DFT results

Al5InP4Sb2 (#156) / r²SCAN+SOC / electronic DOS in a window of about ±0.4 eV centered on the Fermi energy 0.092 states/eV per atom
CdPb4Te2S3 (#71) / r2SCAN meta-GGA / calculated energy band gap 0.66 eV
AlCo2SiGe2 (#115) / DFT-LDA / electronic DOS in a window of about ±0.4 eV centered on the Fermi energy 0.594 states/eV per atom
NiSb2 (Pa-3), (001) surface, 12.4 Å film / BEEF-vdW (remark: doubtful: it includes the strain energy of another functional's geometry) / surface energy σ 0.63 J/m2
SrLi2AsH (#63), neutral missing strontium atom, 40-atom supercell, referenced to the pure elements / SevenNet-l3i5 (machine-learned potential) / defect formation energy 2.26 eV
SnBe2GeAs4 (#82), gallium incorporated on the germanium sublattice, 1 of 4 replaced / r²SCAN+rVV10 / substitution energy E_sub -0.18 eV
NaSO4 (#2), (0 0 1)-oriented surface, 17.3 Å slab / DFT (PBEsol) / surface energy σ 0.21 J/m2
In2AuNi2 (#127), lead incorporated on the indium sublattice, 1 of 12 replaced / r2SCAN meta-GGA / substitution energy E_sub 0.69 eV